Computed values

Within optB88-vdW//rev-vdW-DF2, the reaction C2H5* → CH3CH* + H* on Ru(10-15) (remark: not checked against measurements) is found to have a ΔE of reaction with adsorbates at infinite separation of -0.25 eV.
cyclo[C(CH2CH3)CH2CH2CH2CHCH]* + * → cyclo[C(CH2CH3)CH2CH2CHCHCH]* + H* over Mo(111) was studied in optB88-vdW//rev-vdW-DF2 (remark: not checked against measurements), where its ΔE of reaction with adsorbates at infinite separation equals -0.46 eV.
Within optB88-vdW//rev-vdW-DF2, the reaction Rh(C2H4)2(Cp)* → Rh(C2H4)(Cp)* + C2H4* on Rh(111) (remark: this method puts whole depositions too far uphill) is found to have a ΔE of reaction with adsorbates at infinite separation of -1.59 eV.
SiH2CH3* → SiHCH3* + H* on the Si-terminated tetragonal MoSi2(112) surface was studied in r2SCAN+rVV10//rev-vdW-DF2 (remark: not checked against measurements), where its ΔE of reaction with adsorbates at infinite separation equals -0.43 eV.
The reaction Ru(tmm)(CO)3 → Ru(CO)3* + tmm* (Ru(tmm)(CO)3 = tricarbonyl(trimethylenemethane)ruthenium) at a full inhibitor layer of bis(dimethylamino)dimethylsilane (bound by SiMe2(NMe2)2 → SiC4H12N* + C2H6N*; 1.3 per nm²), less one molecule per cell, on bare TiSi2 (C54) (001) (1.57 nm² cell) was studied in rev-vdW-DF2//r2SCAN+rVV10 (remark: not checked against measurements; other bonds change too; the slab has a lower form), where its reaction energy to the adsorbed products, relative to the separated reactants equals -3.02 eV.
Al(CH2CHCH2)(CH3)* dissociation into Al(CH2CHCH2)* and CH3* on the Al/Rh-terminated RhAl(110) surface was studied in rev-vdW-DF2 (remark: this method puts whole depositions too far uphill), where its ΔE of reaction with adsorbates at infinite separation equals 0.45 eV.
the reaction SiF3CH3* → CH3* + SiF3* on Si-terminated NiSi2(111) was studied in RPBE//rev-vdW-DF2 (remark: not checked against measurements), where its ΔE of reaction with adsorbates at infinite separation equals -0.31 eV.
Within rev-vdW-DF2, H atom transfer from adsorbed CHNH2 to the Si-terminated NbSi2(10-12) surface, leaving CNH2* (remark: not checked against measurements; the surface itself rearranges) is found to have a ΔE of reaction with adsorbates at infinite separation of -0.06 eV.
Within r2SCAN+rVV10//rev-vdW-DF2, the reaction Ni(CH3N(CH3)CH2CHN(CH3)CH3)* → Ni* + CH3N(CH3)CH2CHN(CH3)CH3* on Ni-terminated δ-Ni2Si(100) (axes b < a < c) (remark: this method puts whole depositions too far uphill) is found to have a ΔE of reaction with adsorbates at infinite separation of 0.15 eV.
Within HSE06-D3(BJ)//r2SCAN+rVV10, the reaction O-H* + GaMe3 → O-GaMe2* + CH4 (GaMe3 = trimethylgallium) on amorphous HfO2 with 6.7 OH per 100 Å² of surface (1.19 nm² cell) (remark: not checked against measurements; one patch of a glass that a learned potential made) is found to have a reaction energy to the adsorbed products, relative to the separated reactants of -2.46 eV, an overall reaction energy, separated reactants to separated products of -2.19 eV and an E_des of the gaseous product of 0.27 eV.
Within optB88-vdW//rev-vdW-DF2, the reaction BHOH* → BOH* + H* on W(110) (remark: not checked against measurements) is found to have a ΔE of reaction with adsorbates at infinite separation of -0.16 eV.
Within rev-vdW-DF2 on r2SCAN+rVV10 geometries, the reaction B-O + NH3 → B-NH2 + H-O of one molecule with one B-O bond in borophosphosilicate glass (Si28B6P4O75, B:P:Si = 3:2:14) (lowest found in a search over such bonds) (remark: the same calculation in r2SCAN+rVV10 missed its lab check on reaction energies; the glass is a bond-switching model) is found to have a reaction energy ΔE referenced to the isolated molecule and the bare glass, negative if favorable of -0.68 eV.
Within RPBE//rev-vdW-DF2, the reaction Al(C2H5)Cl2* → Al(C2H5)Cl* + Cl* on Al-terminated RuAl(100) (remark: this method puts whole depositions too far uphill) is found to have a ΔE of reaction with adsorbates at infinite separation of 0.31 eV.
The etch step CHF3(g) → CF2 (near the surface, with no covalent bond to it) + F (on 1 Sn) + H (on 1 O) (CHF3 breaking its C-F bond) on rutile-structured SnO2 (110) surface without adsorbates (1.29 nm² cell) was studied in HSE06-D3(BJ)//r2SCAN+rVV10 (remark: not checked against measurements; sensitive to the slab's thickness; the product is barely a minimum), where its ΔE_rxn from isolated reactants to product equals 0.08 eV.
dissociation of adsorbed Al(Me-amd)I2 into adsorbed AlI2 and adsorbed Me-amd on the Al/Co-terminated (110) surface of CoAl (Me-amd: N,N'-dimethylacetamidinate) was studied in RPBE//rev-vdW-DF2 (remark: this method puts whole depositions too far uphill; an adsorbate has partly split; a bond is so stretched that an adsorbate may be little more than its pieces), where its ΔE of reaction with adsorbates at infinite separation equals 0.71 eV.
Within rev-vdW-DF2, the dissociation of adsorbed AlH2Cl into adsorbed AlHCl and H on Cu(111) (remark: this method puts whole depositions too far uphill) is found to have a ΔE of reaction with adsorbates at infinite separation of -0.10 eV.
The reaction Mo(CO)6 → Mo(CO)5* + CO on hydroxylated monoclinic ZrO2(-111) with 4.5 bridging OH nm⁻² (1.33 nm² cell) was studied in r2SCAN+rVV10 (remark: not checked against measurements), where its reaction energy to the adsorbed products, relative to the separated reactants equals -0.34 eV, its overall reaction energy, separated reactants to separated products equals -0.08 eV and its E_des of the gaseous product equals 0.27 eV.
The etch step (*N)2(*NH)Si(NH2) + HF(g) → (*N)2SiF(NH2)···*NH2 (HF adding across the Si-N back bond (to *NH)) on NH2/NH-terminated a-Si3N4 (4.3 NH2 nm⁻², 4.3 NH nm⁻²) (at the Si that starts bonded to N at 1.71, N at 1.71, N at 1.81 and N at 1.85 Å, 1.16 nm² cell) was studied in rev-vdW-DF2//r2SCAN+rVV10 (remark: not checked against measurements; its edge-sharing tetrahedra may be unusually reactive; one patch of a glass that a learned potential made; one site of one small amorphous model; other bonds change too; the surface is metastable, as it has a lower form), where its ΔE_rxn from isolated reactants to product equals -2.64 eV.
Within rev-vdW-DF2, the dissociation of adsorbed CH2C(C)OH into adsorbed CHC(C)OH and H on Ir(211) (remark: not checked against measurements) is found to have a ΔE of reaction with adsorbates at infinite separation of -0.85 eV.
the reaction HCN* → CH* + N* on Si-terminated IrSi(011) (axes b < a < c) was studied in rev-vdW-DF2 (remark: not checked against measurements), where its ΔE of reaction with adsorbates at infinite separation equals 1.47 eV.
The reaction [C2H5O]* + HfCl4 → Cl* + [C2H5O]HfCl3 at a full inhibitor layer of ethanol (bound by EtOH + OH* → C2H5O* + H2O; 5.6 per nm²) on Cu native-oxide surrogate, Cu2O(100) with 5.6 bridging OH per square nanometer (1.43 nm² cell) was studied in optB88-vdW//r2SCAN+rVV10 (remark: not checked against measurements; other bonds change too; the separated products may be too high), where its overall reaction energy, separated reactants to separated products equals -0.45 eV.
the surface step CH3CN* + O* → CH2CN* + OH* on the (111) face of nickel was studied in r2SCAN+rVV10//rev-vdW-DF2 (remark: not checked against measurements), where its ΔE of reaction with adsorbates at infinite separation equals 0.37 eV.
The reaction Si-O + NH3 → Si-NH2 + H-O of one molecule with one Si-O bond in MgSiO3 (amorphous) (at one 1.56 Å bond picked for a low transition state and for a low product, with the attacked Si bonded to 4 O, and the leaving O to 1 Si and 1 Mg at an angle of 135° to the bond) was studied in rev-vdW-DF2 on r2SCAN+rVV10 geometries (remark: the same calculation in r2SCAN+rVV10 missed its lab check on reaction energies; a learned potential made the glass; other bonds change too; the search is unsure in glasses with a metal; the attacked bond doesn't fully break), where its reaction energy ΔE referenced to the isolated molecule and the bare glass, negative if favorable equals 0.02 eV.
splitting of chemisorbed or physisorbed CH3NC(CH3)NCH2 into CH3CNCH3* + CH2N* on aluminum-terminated θ-CuAl2(001) was studied in rev-vdW-DF2 (remark: not checked against measurements), where its ΔE of reaction with adsorbates at infinite separation equals 0.01 eV.